Cs2LiNiCl6 (space group P-3m1) by r2SCAN+U+rVV10 -> average Bader volume per Cs atom 35.2 Å³, average Bader volume per Li atom 3.4 Å³, average Bader volume per Ni atom 9.3 Å³, average Bader volume per Cl atom 28.8 Å³
YBiO$_{4}$ (space group P2/c) by r2SCAN -> elastic tensor component C$_{44}$ 39.8 GPa, elastic tensor component C$_{55}$ 18.9 GPa, elastic tensor component C$_{66}$ 50.4 GPa, elastic tensor component C$_{15}$ 29.5 GPa, elastic tensor component C$_{25}$ 21.2 GPa, elastic tensor component C$_{35}$ -6.0 GPa